Calculated properties

SiH2 adsorbate on a Ni/Si-terminated NiSi(010) slab (bulk axes b < a < c) / optB88-vdW//rev-vdW-DF2 (remark: the same calculation in rev-vdW-DF2 missed its lab check) / formation energy with SiH4(g) and H2(g) as reference states: -1.03 eV
rutile-type TiO2 with 1 Er on the Ti sublattice and 1 F on the O sublattice per 8-formula-unit cell, lowest in energy of the arrangements tried, relaxed to σ_ij = 0, Cm space group / r2SCAN+rVV10 (remark: not checked against measurements) / effective coordination number of Er: 6 / maximum deviation of erbium from its ideal crystallographic position: 0.05 angstrom / maximum deviation of oxygen from its ideal crystallographic position: 0.25 angstrom / maximum deviation of fluorine from its ideal crystallographic position: 0.05 angstrom
LaF3 (bulk) (P-3c1), etch reaction LaF3(s) + HCOOH(g) → LaF2(HCOO)(g) + HF(g) / HSE06-D3(BJ)//r2SCAN+rVV10 (remark: only r2SCAN+rVV10 has a lab check's verdict) / energy of the overall reaction per atom removed: 4.19 eV
monoclinic zirconium dioxide (P21/c), substitutional Os impurity at the Zr site, net spin moment: 0 μB for charge -2, 1 μB for charge -3, metastable defect configuration for charge -2 / r2SCAN (remark: a lower electronic state was found; one charge is never the lowest (negative U); the host also self-traps holes; such energies were too low in their lab check) / classical (Franck-Condon) emission energy for radiative hole capture at charge -3: 2.01 eV / vertical photoionization energy for hole emission from charge state -2: 3.55 eV